Computed values

* K₄P₃H₇ (R3): r2SCAN (remark: without LO-TO splitting) highest zone-center phonon frequency 2322 cm⁻¹
* AuRb₃O (P6₃/mmc): r2SCAN+rVV10 net magnetic moment 0.0 μB per atom
* TaSnSe₂ (P6̄m2): r2SCAN+rVV10 net magnetic moment 0.0 μB per atom
* TiCaLi₂O₄ (I4̄2m): the learned potential PET-MAD, at its own relaxed structure and not DFT's volume, as a learned potential alone relaxes it 11.11 Å³ per atom, formation energy, as a learned potential alone relaxes it -2.949 eV per atom, energy above rivals, as a learned potential alone relaxes it 25 meV per atom
* V₄CdHgO₁₂ (P1̄): r2SCAN volume 12 Å³ per atom
* Ca2NH (R-3m), gap: HSE06, wavelength: 589, thickness: 500: r2SCAN with independent particles and HSE06's gap, at 589 nm refractive index at 589 nm, if that lies below the direct gap 2.29, birefringence at 589 nm, if that lies below the direct gap 0.104
* CrCsH₃ (I4/mcm): r2SCAN+rVV10 net magnetic moment 0.0 μB per atom
* TaHg₂OF₅ (P1): HSE06 theoretical least direct gap 4.40 eV
* AlPtMgLi (F4̄3m): r2SCAN net magnetic moment 0.0 μB per atom
* Bi₂Te₃ (P3̄m1): r2SCAN+D4 net magnetic moment 0.0 μB per atom
* AlICl₆ (P2₁): r2SCAN+D4 formation energy -1.1 eV per atom
* AlLiS₂ (Pmc2₁): r2SCAN density 2.06 g/cm³, cohesive energy 4.23 eV/atom
* Al₃CuY (I4mm): r2SCAN density 4.30 g/cm³, energy above competing phases -8 meV/atom, cohesive energy 4.25 eV/atom, states at Fermi level 0.26 per eV per atom
* PdOsAs₄ (Fdd2): r2SCAN+rVV10 volume 18 Å³ per atom
* MoGaB (Cmcm): r2SCAN shear modulus 132.8 GPa, Young's modulus 333 GPa
* Al₄P₂S₃ (Cmc2₁): HSE06 net magnetic moment 0.0 μB per atom
* Au₂BaGeS₄ (I222): r2SCAN+rVV10 (remark: without LO-TO splitting) highest zone-center phonon frequency 375 cm⁻¹
* AuRhTh₂ (P2₁/m): anisotropic Eliashberg theory in r2SCAN superconducting temperature by anisotropic Eliashberg theory in r2SCAN 0.4 K
* InCa₂ (Pnma): r2SCAN+rVV10 width of the hyperbolic range of photon energy 0.00 eV, chroma C* 3, lightness L* 81, redness a* -3, yellowness b* 1, least plasma energy over polarisations 1.67 eV
* Cu3P (P63/mmc): r2SCAN+rVV10 density 7.47 g/cm³, energy above competing phases 79 meV/atom, cohesive energy 4.00 eV/atom, states at Fermi level 0.07 per eV per atom [lab value: Cu3P (Cu3As type): density = 7.15 g/cm³ (298 K)]
* Ac₂BaTe₂Se (Immm): r2SCAN+rVV10 energy above competing phases 34 meV/atom, states at Fermi level 0.44 per eV per atom
* Al₁₀Fe₂Y (Cmcm): r2SCAN formation energy -0.3 eV per atom
* CoMg₂BaH₈ (Pmmm): r2SCAN volume 11 Å³ per atom
* Ga₂ZnCu₂Te₅ (C2): the Wannier-Mott model (on r2SCAN's masses and permittivity) radius of the exciton by the Wannier-Mott model 101.4 Å, binding energy of the exciton by the Wannier-Mott model 0.006 eV